Computed values

HSE06 (partly with r2SCAN force constants) + T-matrix predicts that an antimony-on-carbon substitution in 4H-SiC in P63mc (4H, hexagonal C site, charge state +1) (remark: not checked against measurements; the defect's scattering is probably a little low; a charged defect's resonance can depend on the cell's size; from a small supercell, whose images affect the defect strongly) has a first (lowest) phonon-scattering resonance frequency, from phase shifts, whether sharp or broad of 4.2 THz.